First-principles data

A neutral Nb-on-Au antisite in Nb2Ru2Au [P4/mbm] (30-atom cell) was studied in DFT-r2SCAN, where its mean radial displacement of the defect's first coordination shell (positive outward) equals 0.005 Å and its largest displacement magnitude among host-lattice atoms equals 0.169 Å.

Within DFT-r2SCAN, the (10-10) surface of In2Ga4As3Sb3 [P31m] (6.4 Å film) is found to have a calculated E_g^dir of 1.258 eV.

Within PET-OMat-S (machine-learned potential), CsBeCl3 [C2/m] is found to have an E_f of -1.91 eV atom⁻¹.

Within HSE12, tetragonal Cr1 Ni2 [I4/mmm, No. 139] is found to have a density of states within about 0.4 eV of the Fermi energy of 0.609 states/eV per atom.

A sheet of NiTeS was studied in GAM (remark: doubtful), where its electron work function equals 4.27 eV.

A neutral V_La center (site 2 of 2) in monoclinic In4 La3 Mg2 [C2/m, No. 12] (36-atom cell) was studied in optPBE-vdW, where its density of states within about 0.4 eV of the Fermi energy equals 0.717 states/eV per atom.

Within DFT-r2SCAN, a monoclinic Lu2 O7 Zr2(110) slab [C2/m, No. 12] (10.9 Å film) is found to have an electron affinity of 2.82 eV.

monoclinic Ca2 Cr1 O6 Ta1 [C2/m, No. 12] was studied in r2SCAN+rVV10 (remark: not the ground state), where its maximum local spin moment equals 2.500 μ_B.

triclinic Cd1 Mg4 S8 Zn3 [P1, No. 1] was studied in PET-OMat-S (machine-learned potential), where its arithmetic mean of the Voigt and Reuss shear moduli equals 22.67 GPa, its Young's modulus (Voigt–Reuss–Hill average) equals 60.29 GPa, its largest normal-mode wavenumber at the simulation cell's Brillouin-zone center equals 349.5 1/cm, its energy of mixing ΔE_mix (reference states: MgCdS2 and MgZnS2, both in space group Cm) equals 2.535 meV/atom, its polycrystalline Poisson's ratio ν (Hill average) equals 0.330 and its isotropic aggregate V_P equals 5.390 km s⁻¹.

A Cr_Lu center in M-type LuTaO4 (1 in 4) was studied in DFT-HSE06, where its calculated largest gap near E_F equals 4.356 eV, its calculated electronic gap between occupied and empty levels equals 4.356 eV, its total spin moment m_s of the cell equals 3 μ_B and its maximum local spin moment equals 2.604 μ_B.

Within DFT-r2SCAN, a neutral B_i center in tetragonal Ag1 Mo7 [P4/mmm, No. 123] (32-atom cell) is found to have a density of states within about 0.4 eV of the Fermi energy of 0.748 states/eV per atom.

Within DFT-PBEsol, a neutral Zr_i center in tetragonal Al2 Ga1 Zr1 [P4/mmm, No. 123] (32-atom cell) is found to have a density of states within about 0.4 eV of the Fermi energy of 0.443 states/eV per atom.

tetragonal Co3 Fe4 Pd1 [I4/mmm, No. 139] was studied in DFT-HSE06, where its net magnetic moment μ equals 2.30 μ_B/atom.

hexagonal Ir3 Zn1 [P-6m2, No. 187] was studied in DFT-PBEsol (remark: without LO-TO splitting), where its highest Γ-point phonon frequency equals 241 1/cm.

The (110) surface of MoMnAs [F-43m] (11.9 Å film) was studied in TASK (remark: doubtful), where its maximum local spin moment equals 3.648 μ_B.

Zr substituting for Nb in NbAu2 [P6/mmm] (1 in 9) was studied in DFT-HSE06, where its density of states within about 0.4 eV of the Fermi energy equals 0.264 states/eV per atom.